r2SCAN run on Sb/ZnTe(001) metal-semiconductor junction finished: interfacial energy per unit area (γ_int) = 0.639 J/m^2
r2SCAN run on Ta/ZnS(001) metal-semiconductor junction finished: interfacial energy per unit area (γ_int) = 0.124 J/m^2